DFT-HSE06 predicts that tetragonal MgRu₂O₆(101) surface (P4₂/mnm, #136) (terminated by O over RuO, from the bulk band edges) has an electron affinity of 6.13 eV.
DFT-r2SCAN gives tetragonal MgZrNi₂Bi₂(101) surface (I4̄2d, #122) (terminated by Ni over MgBi, from the bulk band edges) an electron affinity of 3.62 eV.
DFT-r2SCAN gives the (11-1) surface of Ag4MnGe2S7 (Cc) (ending in S over Ag, from the bulk band edges) an electron affinity of 4.45 eV.
DFT-HSE06 gives monoclinic Ca₂ScTaO₆(101̄) surface (P2₁/m, #11) (terminated by CaO₂ over Ca, from the bulk band edges) an electron affinity of 1.05 eV.
DFT-r2SCAN predicts that orthorhombic Y₃TaO₇(110) surface (Cmcm, #63) (terminated by a half-occupied layer of O over 2 O and Y, from the bulk band edges) has an electron affinity of 2.18 eV.
DFT-HSE06 predicts that pyrite-type magnesium ditelluride(110) surface (Pa3̄, #205) (terminated by MgTe₂ (out of Mg₂Te₂) over Te, from the bulk band edges) has an electron affinity of 3.71 eV.
r²SCAN+rVV10 predicts that the (111) surface of Ag2CdSnSe3S (Cm) (ending in Se over Sn, from the bulk band edges) has an electron affinity of 5.30 eV.
DFT-HSE06 predicts that orthorhombic CuMnCrO₄(011) surface (Imma, #74) (terminated by a half-occupied layer of Mn over Cu, from the bulk band edges) has an electron affinity of 2.57 eV.
DFT-HSE06 predicts that orthorhombic SrPdO₃(010) surface (C222₁, #20) (terminated by a half-occupied layer of Sr₂O₂ over 2 O, from the bulk band edges) has an electron affinity of 3.28 eV.
DFT-HSE06 gives the (001) surface plane of monoclinic strontium monofluorophosphate (SrPO₃F) (P2₁/c, #14) (terminated by O over OF, from the bulk band edges) an electron affinity of 0.98 eV.
DFT-HSE06 predicts that triclinic ordered Sb₂Se₂.₆₂₅S₀.₃₇₅(001) surface (P1̄, #2) (terminated by 3 Se over S and 4 Sb, from the bulk band edges) has an electron affinity of 4.04 eV.
DFT-r2SCAN predicts that cubic GaTaF₆(110) surface (Fm3̄m, #225) (terminated by 2 F over GaTaF₂, from the bulk band edges) has an electron affinity of 3.57 eV.
DFT-HSE06 predicts that monoclinic ordered BeGeAs₀.₅P₁.₅(001) surface (C2, #5) (terminated by a half-occupied layer of As over Be, from the bulk band edges) has an electron affinity of 3.58 eV.
DFT-HSE06 gives tetragonal ordered AgIn₀.₅Al₀.₅Se₂(110) surface (I4̄, #82) (terminated by Se over AgIn, from the bulk band edges) an electron affinity of 4.56 eV.
DFT-HSE06 gives the (1110) surface of CdBe4Te5 (I-4m2) (ending in Te over CdBe4Te3, from the bulk band edges) an electron affinity of 2.94 eV.
DFT-HSE06 gives perovskite potassium nickel trifluoride(210) surface (terminated by KF over NiF₂, from the bulk band edges) an electron affinity of 0.75 eV.